First-principles data

substitutional lithium on an tantalum site in a-Cu50Ta50, arithmetic mean over sites by r²SCAN (remark: not checked against measurements; a learned potential made the glass; some hops end in hardly any well; only 1 site gave a value; sites were chosen for an easy hop of the host's atom) → E_m into a neighbouring V_Ta 0.07 eV
substitutional yttrium on an tantalum site in a-TaC, arithmetic mean over sites by PBEsol on r2SCAN geometries (remark: not checked against measurements; a learned potential made the glass; some hops end in hardly any well; sites were chosen for an easy hop of the host's atom) → E_m into a neighbouring V_Ta 0.46 eV
substitutional gallium on an tantalum site in a-Ta75Si25, arithmetic mean over sites by RPBE on r2SCAN geometries (remark: not checked against measurements; a learned potential made the glass; some hops end in hardly any well; only 2 sites gave a value; sites were chosen for an easy hop of the host's atom) → E_m into a neighbouring V_Ta 0.44 eV, vacancy-hop activation energy relative to Ta self-diffusion (migration barrier difference minus binding energy) 0.07 eV